cubic CrMn2Ni (space group Fm-3m), (001)-plane biaxial strain: +2.4%
functional: optPBE-vdW
remark: doubtful
density of states within about 0.2 eV of the Fermi level: 1.154 states/eV per atom
mean Fermi velocity: 2.129 10⁵ m/s
spin polarisation near the Fermi level: -43.38 %
largest spin moment on one atom: 2.712 μB
energy relative to the unstrained cell: 3.247 meV/atom
mean in-plane stress, positive in tension: 2.508 GPa